DFT results

We ran r2SCAN on HSE06 geometries on fluorine replacing carbon paired with a carbon-on-silicon antisite in 4H-carborundum (P6₃mc, no. 186) (4H polytype, charge +2, spin 1/2, on the hexagonal site of Si and the quasi-cubic site of C, about Cs symmetry, nucleus: Si with 4 C at 1.88 to 1.93 Å, 3.03 Å from the atom with the most spin, mean of 2 alike) and found that its local spin population from Voronoi analysis is 0.017 electrons.